DFT results

Calculations on Mo5WIr4Ni2 in Cm with HSE06 hybrid DFT (remark: doubtful: it includes the strain energy of another functional's geometry) yield an energy of mixing from Mo3Ir2Ni and W3Ir2Ni in the P-6m2 structure of 0.129 meV/atom.